{"formula": "Cl₉Cr₂KRb₃", "sg": "#164", "xc": "r²SCAN+U+rVV10 shifted to the HSE06 gap", "ordinary refractive index at 589 nm": 1.49, "n (E ∥ c, λ = 589 nm)": 1.42}